{"compound": "2H-WTe2", "space_group": "P63/mmc", "system": "biaxial ε_∥ = -3%, (0001) plane", "method": "rev-vdW-DF2", "lattice constant a [Å]": 3.443, "lattice constant c [Å]": 14.33, "density [g/cm³]": 9.909, "mean distance to the nearest neighbour [Å]": 2.728, "shortest distance from W to its first shell of neighbours [Å]": 2.728, "longest distance from W to its first shell of neighbours [Å]": 2.728, "measured": "unstrained WTe2 (Pmn21): density = 9.43 g/cm³"}
{"compound": "LiTi8O13", "space_group": "R-3", "system": "4 GPa", "method": "GGA-PBEsol", "lattice constant a [Å]": 7.609, "lattice constant c [Å]": 13.81, "density [g/cm³]": 4.303, "mean distance to the nearest neighbour [Å]": 1.962, "shortest distance from Li to its first shell of neighbours [Å]": 2.724, "longest distance from Li to its first shell of neighbours [Å]": 3.428}
{"compound": "LiInPCl", "space_group": "R3m", "method": "PBE+D3(BJ)", "lattice constant a [Å]": 4.031, "lattice constant c [Å]": 18.97, "density [g/cm³]": 3.511, "mean distance to the nearest neighbour [Å]": 2.473, "shortest distance from Cl to its first shell of neighbours [Å]": 2.469, "longest distance from Cl to its first shell of neighbours [Å]": 2.469}
{"compound": "Ag2MnSnS4", "space_group": "I-42m", "method": "GGA-PBEsol", "lattice constant a [Å]": 5.566, "lattice constant c [Å]": 11.66, "density [g/cm³]": 4.757, "mean distance to the nearest neighbour [Å]": 2.411, "measured": "Ag2MnSnS4 (orthorhombic): density = 4.55 g/cm³ (from X-ray cell)"}
{"compound": "Sn3Si3C4Ge2", "space_group": "P3m1", "system": "-1.5% uniaxial strain along [1-100]", "method": "rev-vdW-DF2", "lattice constant a [Å]": 3.321, "lattice constant c [Å]": 20.68, "density [g/cm³]": 5.276, "mean distance to the nearest neighbour [Å]": 2.112, "shortest distance from C to its first shell of neighbours [Å]": 1.881, "longest distance from C to its first shell of neighbours [Å]": 2.176}
{"compound": "ordered Ba0.5Sr0.5HfO3", "space_group": "Cmmm", "system": "uniaxial [100] strain of -0.75%", "method": "GGA-PBEsol", "lattice constant a [Å]": 8.148, "lattice constant b [Å]": 8.260, "lattice constant c [Å]": 4.157, "density [g/cm³]": 8.048, "mean distance to the nearest neighbour [Å]": 2.201, "shortest distance from Ba to its first shell of neighbours [Å]": 2.757}
{"compound": "SrAl2HfO6", "space_group": "P4/mmm", "method": "r²SCAN", "lattice constant a [Å]": 3.674, "lattice constant c [Å]": 7.353, "density [g/cm³]": 6.959, "mean distance to the nearest neighbour [Å]": 1.971}
{"compound": "ordered Cd0.5Hg0.5BrI", "space_group": "P-4m2", "system": "biaxial ε_∥ = +1.5%, (001) plane", "method": "PBE+D3(BJ)", "lattice constant a [Å]": 4.380, "lattice constant c [Å]": 11.52, "density [g/cm³]": 5.460, "mean distance to the nearest neighbour [Å]": 2.747, "shortest distance from Cd to its first shell of neighbours [Å]": 2.812, "longest distance from Cd to its first shell of neighbours [Å]": 2.812}
{"compound": "TiPt2CoSi4", "space_group": "Pm", "method": "GGA-PBE", "lattice constant a [Å]": 5.457, "lattice constant b [Å]": 3.491, "lattice constant c [Å]": 6.155, "density [g/cm³]": 8.629, "mean distance to the nearest neighbour [Å]": 2.404, "β of the conventional cell [°]": 90.15}
{"compound": "1T-PtSe2", "space_group": "P-3m1", "system": "+0.8% biaxial strain in the (0001) plane", "method": "PBE+D3(BJ)", "lattice constant a [Å]": 3.802, "lattice constant c [Å]": 4.767, "density [g/cm³]": 9.824, "mean distance to the nearest neighbour [Å]": 2.533, "shortest distance from Pt to its first shell of neighbours [Å]": 2.533, "longest distance from Pt to its first shell of neighbours [Å]": 2.533, "measured": "unstrained PtSe2 (CdI2 type, P-3m1): a = 3.732, c = 5.072 Å; unstrained PtSe2 (P-3m1): density = 9.53 g/cm³"}
{"compound": "Pr2Ni12As7", "space_group": "P-6", "method": "GGA-PBE", "lattice constant a [Å]": 9.400, "lattice constant c [Å]": 3.909}
{"compound": "InAl3PAs3", "space_group": "R3m", "method": "GGA-PBE", "lattice constant a [Å]": 4.090, "lattice constant c [Å]": 80.28, "density [g/cm³]": 3.868, "mean distance to the nearest neighbour [Å]": 2.475}
{"compound": "TiSnS4", "space_group": "P3m1", "system": "biaxial ε_∥ = +2%, (0001) plane", "method": "PBE+D3(BJ)", "lattice constant a [Å]": 3.600, "lattice constant c [Å]": 11.34, "density [g/cm³]": 3.847, "mean distance to the nearest neighbour [Å]": 2.514, "shortest distance from Sn to its first shell of neighbours [Å]": 2.563, "longest distance from Sn to its first shell of neighbours [Å]": 2.565}
{"compound": "Pt4Bi7Sb", "space_group": "R3", "method": "GGA-PBE", "lattice constant a [Å]": 9.538, "lattice constant c [Å]": 11.96, "density [g/cm³]": 12.51, "mean distance to the nearest neighbour [Å]": 2.782, "shortest distance from Pt to its first shell of neighbours [Å]": 2.719, "longest distance from Pt to its first shell of neighbours [Å]": 2.872}
{"compound": "PtNi3Si4", "space_group": "Pm", "system": "biaxial ε_∥ = -1%, (001) plane", "method": "GGA-PBEsol", "lattice constant a [Å]": 5.166, "lattice constant b [Å]": 3.372, "lattice constant c [Å]": 5.729, "density [g/cm³]": 8.045, "mean distance to the nearest neighbour [Å]": 2.294, "shortest distance from Pt to its first shell of neighbours [Å]": 2.360}
{"compound": "CdSnS2", "space_group": "P4mm", "system": "0.5 GPa", "method": "rev-vdW-DF2", "lattice constant a [Å]": 5.016, "lattice constant c [Å]": 3.796, "density [g/cm³]": 5.133, "mean distance to the nearest neighbour [Å]": 2.643, "shortest distance from Cd to its first shell of neighbours [Å]": 2.586, "longest distance from Cd to its first shell of neighbours [Å]": 2.586}
{"compound": "BiFe2AlO6", "space_group": "R3", "system": "biaxial ε_∥ = -2.4%, (0001) plane", "method": "GGA-PBE", "lattice constant a [Å]": 5.131, "lattice constant c [Å]": 14.52, "density [g/cm³]": 6.676, "mean distance to the nearest neighbour [Å]": 1.963, "shortest distance from Al to its first shell of neighbours [Å]": 1.938, "longest distance from Al to its first shell of neighbours [Å]": 1.940}
{"compound": "BiTaO4", "space_group": "Cmc21", "method": "GGA-PBE", "lattice constant a [Å]": 3.944, "lattice constant b [Å]": 15.52, "lattice constant c [Å]": 5.699, "density [g/cm³]": 8.644, "mean distance to the nearest neighbour [Å]": 2.040, "shortest distance from O to its first shell of neighbours [Å]": 1.893, "measured": "BiTaO4 (phase not stated): density = 9.149 g/cm³ (from XRD lattice parameters)"}
{"compound": "InCuO", "space_group": "Cmme", "method": "LDA", "lattice constant a [Å]": 5.868, "lattice constant b [Å]": 8.499, "lattice constant c [Å]": 3.903, "density [g/cm³]": 6.632, "mean distance to the nearest neighbour [Å]": 1.971}
{"compound": "ordered GaAs0.5Sb0.5", "space_group": "P-4m2", "method": "GGA-PBE", "lattice constant a [Å]": 4.241, "lattice constant c [Å]": 11.94, "density [g/cm³]": 5.201, "mean distance to the nearest neighbour [Å]": 2.578}
{"compound": "ordered Ge0.25Si0.75O2", "space_group": "C2/m", "system": "biaxial ε_∥ = -0.5%, (100) plane", "method": "GGA-PBE", "lattice constant a [Å]": 8.616, "lattice constant b [Å]": 5.472, "lattice constant c [Å]": 4.278, "density [g/cm³]": 4.691, "mean distance to the nearest neighbour [Å]": 1.783, "shortest distance from O to its first shell of neighbours [Å]": 1.767}
{"compound": "ordered MgGe0.5Si0.5O3", "space_group": "Cc", "method": "r²SCAN", "lattice constant a [Å]": 10.29, "lattice constant b [Å]": 8.824, "lattice constant c [Å]": 5.387, "density [g/cm³]": 3.611, "mean distance to the nearest neighbour [Å]": 1.740, "β of the conventional cell [°]": 112.7}
{"compound": "Ru5Cu3", "space_group": "Im-3m", "system": "8 GPa", "method": "GGA-PBEsol", "lattice constant a [Å]": 5.852, "density [g/cm³]": 11.53, "mean distance to the nearest neighbour [Å]": 2.534, "shortest distance from Ru to its first shell of neighbours [Å]": 2.534, "longest distance from Ru to its first shell of neighbours [Å]": 2.534, "change in volume [%]": -2.859}
{"compound": "Ga2CrO5", "space_group": "Cmcm", "method": "PBE+U", "lattice constant a [Å]": 3.663, "lattice constant b [Å]": 9.963, "lattice constant c [Å]": 9.880}